[r²SCAN] GaRuSr₂ (space group R3m): volume per atom = 33 Å^3/atom
[PET-MAD-S 1.6 (machine-learned potential)] Na₄BrCl₃ (space group Pm3̄m): volume per atom = 23 Å^3/atom
[WC] BiHf₃ (space group Pm3̄n): volume per atom = 22 Å^3/atom
[PET-OMat-S+D3(BJ) (machine-learned potential)] Ga₂TeS (space group P6₃mc), under an applied pressure of 2 GPa: volume per atom = 24 Å^3/atom
[GAM] WPtCu (space group P4/nmm): volume per atom = 15 Å^3/atom
[GGA-PBEsol] Ca₂BaSb₂ (space group P3̄m1): volume per atom = 38 Å^3/atom
[MACE-MPA-0+D3(BJ) (machine-learned potential)] Al4ZrSiO10 (space group Amm2): volume per atom = 10 Å^3/atom
[PET-OMat-S (machine-learned potential)] PdTiTe₄ (space group P3̄m1): volume per atom = 27 Å^3/atom